Computed values

Crystal & Case & Functional & Remark & Adsorption energy (negative if bound) [eV] \\
\hline
acetylacetone (enol) adsorbed on α-cristobalite SiO2(101) with 2.4 OSiMe3 and 2.4 OH per nm² & not dissociated, surface concentration 0.61E14 cm-2 & ωB97M-V//r2SCAN+rVV10 & not checked against measurements; distant slab atoms move, so it may depend on the cell's size; one of several forms of this termination; at best metastable, as a reacted form is lower in r2SCAN+rVV10 & -0.81 \\